Calculated properties

[rev-vdW-DF2] adsorbed CHCCHCO on Co(0001): ΔE_ZPE,ads = 0.03 eV, Bader charge on the adsorbate (net) = -1.25 e, Δφ on adsorption at 0.85 nm² per adsorbate = -0.35 eV, largest harmonic frequency of the adsorbed species = 3033 cm⁻¹
[rev-vdW-DF2] AlH(N(CH₃)₂)2 adsorbed on the (110) surface of RhAl terminated by both Al and Rh: ΔE_ZPE,ads = 0.05 eV, Bader charge on the adsorbate (net) = 0.10 e, Δφ on adsorption at 1.01 nm² per adsorbate = -1.25 eV, largest harmonic frequency of the adsorbed species = 3004 cm⁻¹
[rev-vdW-DF2] c-CH(CH₂CH₃)CH₂CH₂CH₂CH₂CH₂/Mo(321): ΔE_ZPE,ads = -0.04 eV, Bader charge on the adsorbate (net) = -0.12 e, Δφ on adsorption at 1.11 nm² per adsorbate = -0.80 eV, largest harmonic frequency of the adsorbed species = 3014 cm⁻¹
[rev-vdW-DF2] AlH₂[MeC(NMe)2] on the Ni(111) surface, Me-amd: N,N'-dimethylacetamidinate (remark: some starts fell apart, so it may be short-lived): ΔE_ZPE,ads = 0.04 eV, Bader charge on the adsorbate (net) = 0.55 e, Δφ on adsorption at 0.85 nm² per adsorbate = -1.97 eV, largest harmonic frequency of the adsorbed species = 3066 cm⁻¹
[rev-vdW-DF2] MoO2 adsorbed on Mo/Si-terminated tetragonal MoSi2(110): ΔE_ZPE,ads = 0.04 eV, Bader charge on the adsorbate (net) = -1.07 e, Δφ on adsorption at 1.25 nm² per adsorbate = 0.28 eV, largest harmonic frequency of the adsorbed species = 670 cm⁻¹
[rev-vdW-DF2] Al(C2H5)2Cp adsorbed on Al/Sc-terminated Al3Sc(111): ΔE_ZPE,ads = -0.07 eV, Δφ on adsorption at 2.03 nm² per adsorbate = -0.43 eV, largest harmonic frequency of the adsorbed species = 3119 cm⁻¹
[rev-vdW-DF2] AlH(CH₃)₂ adsorbed on the Al/Co-terminated CoAl(110) surface (remark: some starts fell apart, so it may be short-lived): ΔE_ZPE,ads = 0.02 eV, Bader charge on the adsorbate (net) = 0.19 e, Δφ on adsorption at 0.91 nm² per adsorbate = -0.01 eV, largest harmonic frequency of the adsorbed species = 2985 cm⁻¹
[rev-vdW-DF2] Si-terminated IrSi(011) slab (axes b < a < c) carrying adsorbed SiF₄: ΔE_ZPE,ads = 0.02 eV, Bader charge on the adsorbate (net) = -0.06 e, Δφ on adsorption at 1.57 nm² per adsorbate = 0.00 eV, largest harmonic frequency of the adsorbed species = 977 cm⁻¹
[rev-vdW-DF2] adsorbed CH₃CHCH₂ on Cu(111): ΔE_ZPE,ads = 0.02 eV, Bader charge on the adsorbate (net) = 0.02 e, Δφ on adsorption at 0.9 nm² per adsorbate = -0.82 eV, largest harmonic frequency of the adsorbed species = 3099 cm⁻¹
[rev-vdW-DF2] adsorbed AlCl₃ on Rh(111) (remark: some starts fell apart, so it may be short-lived): ΔE_ZPE,ads = 0.01 eV, Bader charge on the adsorbate (net) = 0.18 e, Δφ on adsorption at 1.01 nm² per adsorbate = 0.43 eV, largest harmonic frequency of the adsorbed species = 505 cm⁻¹
[rev-vdW-DF2] adsorbed HCl on W(110): ΔE_ZPE,ads = 0.03 eV, Bader charge on the adsorbate (net) = -0.01 e, Δφ on adsorption at 1.14 nm² per adsorbate = -0.44 eV, largest harmonic frequency of the adsorbed species = 2636 cm⁻¹
[rev-vdW-DF2] adsorbed C₆H₆ on Ru(10-11): ΔE_ZPE,ads = -0.09 eV, Bader charge on the adsorbate (net) = -0.53 e, Δφ on adsorption at 0.93 nm² per adsorbate = -0.97 eV, largest harmonic frequency of the adsorbed species = 3066 cm⁻¹
[rev-vdW-DF2] AlF₂I adsorbate on γ-phase TiAl(110) with Al termination: ΔE_ZPE,ads = 0.01 eV, Bader charge on the adsorbate (net) = -1.22 e, Δφ on adsorption at 1.37 nm² per adsorbate = 0.54 eV, largest harmonic frequency of the adsorbed species = 495 cm⁻¹
[rev-vdW-DF2] adsorbed HF on Si-terminated Mo₅Si₃(110): ΔE_ZPE,ads = 0.02 eV, Bader charge on the adsorbate (net) = -0.10 e, Δφ on adsorption at 1.01 nm² per adsorbate = 0.56 eV, largest harmonic frequency of the adsorbed species = 3511 cm⁻¹
[rev-vdW-DF2] SiF₃CH₃ adspecies on the Si termination of C54 TiSi₂(111): ΔE_ZPE,ads = 0.01 eV, Bader charge on the adsorbate (net) = -0.06 e, Δφ on adsorption at 1.36 nm² per adsorbate = 0.08 eV, largest harmonic frequency of the adsorbed species = 3035 cm⁻¹
[rev-vdW-DF2] EtCpH adsorbed on Co/Si-terminated CoSi2(110), EtCpH: 1-ethylcyclopentadiene: ΔE_ZPE,ads = 0.01 eV, Bader charge on the adsorbate (net) = -2.25 e, Δφ on adsorption at 1.21 nm² per adsorbate = -0.69 eV, largest harmonic frequency of the adsorbed species = 3013 cm⁻¹
[rev-vdW-DF2] cyclo[CH2CH2CH2CH2CH2CH2] adsorbed on Si-terminated TiSi(210) (axes b < c < a): ΔE_ZPE,ads = 0 eV, Bader charge on the adsorbate (net) = -0.08 e, Δφ on adsorption at 0.97 nm² per adsorbate = -0.45 eV, largest harmonic frequency of the adsorbed species = 2964 cm⁻¹
[rev-vdW-DF2] atomic F adsorbed on Ni/Si-terminated NiSi(111): ΔE_ZPE,ads = 0.06 eV, Bader charge on the adsorbate (net) = -0.86 e, Δφ on adsorption at 1.16 nm² per adsorbate = 0.18 eV, largest harmonic frequency of the adsorbed species = 619 cm⁻¹
[rev-vdW-DF2] adsorbed PF₃ on Si-terminated NiSi₂(111): ΔE_ZPE,ads = 0.02 eV, Bader charge on the adsorbate (net) = -0.11 e, Δφ on adsorption at 1.15 nm² per adsorbate = 0.46 eV, largest harmonic frequency of the adsorbed species = 785 cm⁻¹
[rev-vdW-DF2] adsorbed SiF₃N(CH₃)₂ on Si-terminated NbSi₂(10-12): ΔE_ZPE,ads = 0.02 eV, Bader charge on the adsorbate (net) = 0.00 e, Δφ on adsorption at 1.53 nm² per adsorbate = -0.49 eV, largest harmonic frequency of the adsorbed species = 3022 cm⁻¹
[rev-vdW-DF2] Mo₂N(001) slab (β phase, Mo/N termination) with C₂H₂ adsorbed: ΔE_ZPE,ads = 0.01 eV, Bader charge on the adsorbate (net) = -0.97 e, Δφ on adsorption at 1.08 nm² per adsorbate = 0.03 eV, largest harmonic frequency of the adsorbed species = 2884 cm⁻¹
[rev-vdW-DF2] H2 adsorbed on Al-terminated Al3Ti(110): ΔE_ZPE,ads = 0.03 eV, Bader charge on the adsorbate (net) = -0.02 e, Δφ on adsorption at 1.4 nm² per adsorbate = -0.02 eV, largest harmonic frequency of the adsorbed species = 4261 cm⁻¹
[rev-vdW-DF2] adsorbed SiF(CH₃)₃ on Pt(111): ΔE_ZPE,ads = -0.04 eV, Bader charge on the adsorbate (net) = 0.02 e, Δφ on adsorption at 1.29 nm² per adsorbate = 0.17 eV, largest harmonic frequency of the adsorbed species = 3025 cm⁻¹
[rev-vdW-DF2] AlH₂(acac) on Al/Ir-terminated IrAl(110), acac: acetylacetonate (remark: a bond is so stretched that an adsorbate may be little more than its pieces): ΔE_ZPE,ads = 0.03 eV, Bader charge on the adsorbate (net) = 0.91 e, Δφ on adsorption at 1.02 nm² per adsorbate = -1.84 eV, largest harmonic frequency of the adsorbed species = 3120 cm⁻¹